Task: estimate the DFT (r2SCAN) result for the point defect V_Se (q = 0) (site 2 of 2) in HgZn7S6Se2 [P3m1] (48-atom host supercell, chemical potentials taken from the elemental phases).
Answer: defect formation energy 3.8 eV

Task: estimate the DFT (LDA) result for the point defect V_Mn (q = 0) in MnCr2Se4 [P-1] (28-atom host supercell, chemical potentials taken from the elemental phases) (remark: doubtful: it includes the strain energy of another functional's geometry).
Answer: defect formation energy 0.7 eV

Q: What does DFT-PBEsol give for the point defect V_Bi (q = 0) in Pd6ZnBi [P4/mmm] (32-atom host supercell, chemical potentials taken from the elemental phases)?
A: The defect formation energy is 3.1 eV.

Q: What does r²SCAN+SOC give for the point defect Ge_P (q = 0) in IrGeP [Pmn21] (24-atom host supercell, chemical potentials taken from the elemental phases) (remark: doubtful: it includes the strain energy of another functional's geometry)?
A: The defect formation energy is 1.2 eV.

Q: What does mBEEF give for the point defect V_B (q = 0) in hP16-WB3 [P63/mmc] (48-site supercell, μ_B at the B-rich limit) (remark: doubtful: it includes the strain energy of another functional's geometry)?
A: The defect formation energy is 2.5 eV.

Q: What does MACE-MPA-0 (machine-learned potential) give for the point defect Pd_Au (q = 0) in PdAuSnBi [P3m1] (36-atom host supercell, chemical potentials taken from the elemental phases)?
A: The defect formation energy is -0.4 eV.

Task: estimate the r²SCAN+SOC result for the point defect B_i (q = 0) in Y2Ir4GeSi3 [P-4m2] (30-atom host supercell, chemical potentials taken from the elemental phases) (remark: doubtful: it includes the strain energy of another functional's geometry).
Answer: defect formation energy 1.4 eV

Q: What does hybrid DFT (HSE06) give for the point defect Li_i (q = 0) in Ba2ScBiO6 [R-3] (30-atom host supercell, chemical potentials taken from the elemental phases) (remark: doubtful: it includes the strain energy of another functional's geometry)?
A: The defect formation energy is 0.4 eV.

Task: estimate the DFT-PBEsol result for the point defect Ga_In (q = 0) in Au2InGa2 [P63/mmc] (30-atom host supercell, chemical potentials taken from the elemental phases).
Answer: defect formation energy 0.1 eV

Q: What does PET-MAD-S 1.6 (machine-learned potential) give for a neutral Ga-on-Au antisite in AuGa2Se4 [P-42m] (28-atom cell, from the pure elements)?
A: The defect formation energy is -2.2 eV.

Q: What does hybrid DFT (HSE06) give for the point defect Br_Hg (q = 0) (site 3 of 3) in Hg5O4Br2 [Ibam] (44-atom host supercell, chemical potentials taken from the elemental phases) (remark: doubtful: it includes the strain energy of another functional's geometry)?
A: The defect formation energy is 2.5 eV.

Q: What does hybrid DFT (HSE06) give for the point defect V_Sc (q = 0) (14-fold site) in Mg5Sc3 [Cmmm] (32-site supercell, μ_Mg at the Mg-rich limit) (remark: doubtful: it includes the strain energy of another functional's geometry)?
A: The defect formation energy is 1.1 eV.